DFT results

formula & symmetry & system & theory & remark & κL reduction at 300 K [%] & added lattice thermal resistivity Δ(1/κL) at 300 K [m K/kW] \\
\hline
4H-silicon carbide & No. 186 & Be_C, 4H, C(k) site, q = +4, off-center Be (vacancy-interstitial-like), no phonon-carrier scattering, n_def = 1×10²⁰ cm⁻³, orientational average & PBEsol (partly with r2SCAN force constants) + T-matrix and Boltzmann transport & the same calculation in r2SCAN missed its lab check on dopants that give free carriers; the defect's scattering is probably a little low; from a small supercell, whose images affect the defect strongly & 59 & 3.3 \\